DFT results

Calculations on B on C's site next to Mg on Si's site in 4H-SiC in P63mc (4H polytype, charge 0, spin 1/2, on the hexagonal site of Si and the quasi-cubic site of C, about C1 symmetry, nucleus: Mg with 3 C at 2.05 to 2.15 Å and 1 B at 2.29 Å, part of the defect, 2.15 Å from the atom with the most spin) with HSE06 (remark: this charge is never the stable one; the isotropic part lacks core polarization) yield a smallest-magnitude principal value of the ²⁵Mg hyperfine tensor of 5.94 MHz, an intermediate-magnitude principal value of the ²⁵Mg hyperfine tensor of 15.2 MHz and a largest-magnitude principal value of the ²⁵Mg hyperfine tensor of 16.4 MHz.
Calculations on a Ga–Ga defect pair (Ga_Mg–Ga_Mg) in rock-salt MgO (charge +1, spin 1/2, about C2v symmetry, nucleus: Mg with 6 O at 2.05 to 2.13 Å, 4.32 Å from the atom with the most spin, mean of 2 alike) with HSE06 (remark: this charge is never the stable one; the isotropic part lacks core polarization) yield a smallest-magnitude principal value of the ²⁵Mg hyperfine tensor of -6.57 MHz, an intermediate-magnitude principal value of the ²⁵Mg hyperfine tensor of -6.57 MHz and a largest-magnitude principal value of the ²⁵Mg hyperfine tensor of -7.47 MHz.